First-principles data

Q: What does r2SCAN+rVV10 with HSE06 band edges give for Si(100) with a SrTiN$_{2}$(001) overlayer?
A: The valence band offset E$_{v}$(SrTiN$_{2}$) − E$_{v}$(Si) is -1.04 eV and the conduction band offset E$_{c}$(SrTiN$_{2}$) − E$_{c}$(Si) is -0.24 eV.

Q: What does r²SCAN give for AlN(000$\bar{1}$) covered by VNi$_{3}$?
A: The interfacial energy σ is 2.80 J m-2.

Task: estimate the r2SCAN with HSE06 band edges result for RhSn2 on ZnTe(110) (remark: this method failed its lab check).
Answer: n-type barrier height 1.21 eV and p-type barrier height 0.75 eV

Q: What does r²SCAN give for a film of crystalline NbVN$_{2}$ on Al$_{2}$O$_{3}$ (remark: a learned potential made the glass; this method failed its lab check)?
A: The Φ$_{m}$,eff is 3.533 eV.

Task: estimate the r2SCAN+rVV10 result for single-layer MoTe$_{2}$/Ti$_{3}$C$_{2}$Cl$_{2}$.
Answer: work of adhesion W$_{adh}$ for rigid separation 0.263 J m-2, equilibrium interlayer distance d$_{eq}$ 3.633 angstrom, work function Φ of the contact 4.512 eV and sheet-induced vacuum level shift 0.077 eV

Q: What does r²SCAN give for 4H-SiC(0001) covered by Mg$_{2}$La?
A: The interfacial energy σ is 1.13 J m-2.

Task: estimate the r2SCAN+rVV10 with HSE06 band edges result for PrSF(001) with a RbSmS$_{2}$(10$\bar{1}$1) overlayer (remark: 4f levels left out).
Answer: valence band offset E$_{v}$(RbSmS$_{2}$) − E$_{v}$(PrSF) 0.29 eV and conduction band offset E$_{c}$(RbSmS$_{2}$) − E$_{c}$(PrSF) 1.30 eV

Q: What does r2SCAN+rVV10 give for a film of Ba$_{2}$ZrO$_{4}$(110) on Nb$_{2}$O$_{5}$(100)?
A: The work of separation (WoS) is 1.67 J m-2, the closest atomic contact across the interface is 1.92 angstrom and the potential step due to the interface dipole is -2.14 eV.

Task: estimate the HSE06+SOC result for GaAs0.8125P0.1875/MgS on Ge(110).
Answer: valence band offset E$_{v}$(GaAs$_{0.8125}$P$_{0.1875}$) − E$_{v}$(MgS) 2.620 eV, calculated band gap E$_{g}$ of GaAs$_{0.8125}$P$_{0.1875}$ 1.440 eV and calculated band gap E$_{g}$ of MgS 4.534 eV

Task: estimate the r2SCAN+rVV10 result for a film of Bi$_{2}$Te$_{2}$Se(0001) on SrTa$_{2}$O$_{6}$(101).
Answer: work of separation (WoS) 0.34 J m-2, closest atomic contact across the interface 2.68 angstrom and potential step due to the interface dipole 0.57 eV

Q: What does HSE06+SOC give for the junction between CdTe and Hg$_{x}$Zn$_{1-x}$Te (x = 0.625), strained to CdTe (001)?
A: The conduction band offset E$_{c}$(Hg$_{0.625}$Zn$_{0.375}$Te) − E$_{c}$(CdTe) is -0.605 eV, the valence band offset E$_{v}$(CdTe) − E$_{v}$(Hg$_{0.625}$Zn$_{0.375}$Te) is -0.375 eV, the calculated band gap E$_{g}$ of CdTe is 1.266 eV and the calculated band gap E$_{g}$ of Hg$_{0.625}$Zn$_{0.375}$Te is 0.287 eV.

Q: What does r2SCAN with HSE06 band edges give for InGaAs$_{2}$(001) covered by WNi$_{4}$ (remark: this method failed its lab check)?
A: The n-type barrier height is -0.02 eV and the p-type barrier height is 0.53 eV.